First-principles data

## rhombohedral Li₈SnSi (R3m, #160)
r²SCAN results
magnetic moment: 0.05 μB per atom

## trigonal TlBeBr₄ (P3̄, #147)
r2SCAN+rVV10 results
magnetic moment: 0.00 μB per atom

## hexagonal Zr₃Ti₂Zn₃ (P6₃/mcm, #193)
r²SCAN results
formation energy: -0.20 eV per atom

## cubic dimagnesium silicide
GGA-PBE results
density: 1.98 g/cm³
energy above competing phases: -50 meV/atom
cohesive energy: 2.68 eV/atom
expt.: density = 1.9 g/cm³

## tetragonal Gd₂CoGa₈ (P4/mmm, #123)
r²SCAN results
calculated band gap: 0.00 eV

## CoCrO4 (Cmcm)
r2SCAN+U results
bulk modulus: 79 GPa

## cubic Pa₃Sb₄ (I4̄3d, #220)
GGA-PBEsol results
formation energy: -0.53 eV per atom

## triclinic NbSe₂Br₂ (P1̄, #2)
GGA-PBE results
formation energy: -0.78 eV per atom

## orthorhombic cesium strontium chloride (Pnma, #62)
r2SCAN+rVV10 results
centre of the filled Cs p states: -5.64 eV
height of the Cl p band's lower edge above the Cs p band's upper edge: 4.29 eV

## defect chalcopyrite mercury indium selenide
r2SCAN+rVV10 results
formation energy: -0.58 eV per atom

## hexagonal CsTiBr₃ (P6₃/mmc, #194)
r²SCAN results
formation energy: -1.71 eV per atom

## orthorhombic BaCrSb₃ (Cmcm, #63)
GGA-PBE results
calculated band gap: 0.00 eV

## rhombohedral strontium nitride fluoride (R3̄m, #166)
HSE06 results
calculated band gap: 2.66 eV

## Cs4SrCdSe4 (I222)
r2SCAN+rVV10 results
volume: 40.3 Å³ per atom

## rhombohedral beryllium telluride (R3m, #160)
r²SCAN results
volume: 22.6 Å³ per atom

## Rb2HgMnF6 (Fm-3m)
r2SCAN+U results
volume: 16.8 Å³ per atom

## KMgInSb2 (I-4m2)
r2SCAN+rVV10 results
density: 4.38 g/cm³
energy above competing phases: 23 meV/atom
cohesive energy: 2.70 eV/atom

## cubic Na₇Au (Fm3̄m, #225)
GGA-PBE results
magnetic moment: 0.00 μB per atom

## rhombohedral Rb₂DyCuSe₃ (R3̄m, #166)
r²SCAN results
remark: 4f moments left out
magnetic moment: 0.00 μB per atom

## hexagonal Cs₆NaBiTe (P6̄, #174)
GGA-PBE results
density: 3.38 g/cm³
cohesive energy: 1.63 eV/atom

## rhombohedral Pb₃Rh₂Te₃ (R3̄, #148)
r2SCAN+rVV10 results
density: 9.20 g/cm³
energy above competing phases: 37 meV/atom
cohesive energy: 3.94 eV/atom
states at Fermi level: 0.04 per eV per atom

## tetragonal MgTiPt₂As₂ (I4̄2d, #122)
r²SCAN results
calculated band gap: 0.00 eV

## tetragonal CaNiSn (P4/nmm, #129)
r²SCAN results
volume: 22.4 Å³ per atom

## monoclinic KCu₂ClF₅ (Cc, #9)
r²SCAN results
largest altermagnetic splitting: 0.26 eV
mean altermagnetic splitting: 0.089 eV
lead of the best altermagnetic order over the best other: 0.6 meV per magnetic atom

## cubic Ti₈Mo₃Rh₅ (Pm3̄m, #221)
r²SCAN results
calculated band gap: 0.00 eV

## monoclinic LaSc₃S₆ (C2/m, #12)
r²SCAN results
mean voltage with Li down to 0.05 V: 0.46 V
capacity for Li down to 0.05 V: 575 mAh/g
change of volume with Li down to 0.05 V: 46 %

## monoclinic Cs₂SnS₃ (C2/m, #12)
HSE06 results
calculated least direct gap: 3.48 eV

## GdHBr (R-3m)
r2SCAN+rVV10 results
formation energy: -1.42 eV per atom

## hexagonal TaIrGa (P6₃/mmc, #194)
GGA-PBE results
magnetic moment: 0.00 μB per atom

## monoclinic WSeBr₃ (C2/m, #12)
r2SCAN+rVV10 results
density: 6.22 g/cm³
energy above competing phases: -11 meV/atom
cohesive energy: 3.68 eV/atom

## orthorhombic La₂MnO₄ (Cmce, #64)
r2SCAN+U results
largest atomic moment: 4.04 μB
magnetisation: 0.00 T
lead of parallel spins over the best other order: -64.2 meV per magnetic atom

## monoclinic Ce₂ZrO₆ (P2₁/m, #11)
r²SCAN results
magnetic moment: 0.00 μB per atom